DFT results

r2SCAN-L predicts that Cs2KTlF4 in Cm has a hole conductivity effective mass (directional harmonic mean) of 1.076 m0 and an enthalpy of mixing ΔH_mix from the R3m end members Cs3TlF4 and K3TlF4 of 31.07 meV per atom.

Measurements on InSe (hexagonal) find a Debye temperature of 190 K. DFT (PBEsol) predicts that indium monoselenide in Pnnm, orthorhombic has an elastic Debye temperature θ_D of 195.8 K.